Calculated properties

Formula, Symmetry, Case, Theory, Result
Cs2K2Mg4SbAs3, I4mm, -, GGA-PBEsol, cell volume per atom 30.0 Å^3/atom
BiTe2 (bismuth telluride), "C2/m, No. 12", "sheet, 2L", TM, CBM depth below vacuum 3.86 eV
intermetallic HfIrRhSn, "I-4m2, No. 119", "Zr_Hf defect, 1 out of 8", HSE06, substitutional energy -0.02 eV
beta-HgS, "F-43m, No. 216", "Co_Hg defect, 1 out of 16", BEEF-vdW, substitutional energy -0.17 eV
L21 Co2FeAl, -, -, PBEsol+DMFT, largest screened d-shell local moment in the paramagnetic phase 2.563 μB; largest instantaneous d-electron local moment 2.776 μB
intermetallic Mn2IrAl, "F-43m, No. 216", -, r²SCAN, DOS within ~0.2 eV of EF 0.202 states/eV per atom; mean Fermi velocity ⟨vF⟩ 7.343 10⁵ m/s; spin polarization P close to the Fermi level 88.56 %; maximum site-projected spin moment 4.012 μB
La4N2O, R-3m, "(11-20) surface, 5.4 Å film", HSE06, WF 2.45 eV
CaRu2C2, I4/mmm, "(100) surface, 3.8 Å film", HISS+SOC, DOS within ~0.2 eV of EF 0.389 states/eV per atom